Calculated properties

We ran r2SCAN on the complex formed by silicon-site carbon and silicon-site gallium in α-quartz silicon(IV) oxide (defect charge of -1) and found that its Bader charge of Si (one atom 3.9 Å from the defect's centre) is 3.25 e, its Bader charge of O (one atom 4.2 Å from the defect's centre) is -1.63 e and its Bader charge of Si (one atom 4.4 Å from the defect's centre) is 3.24 e.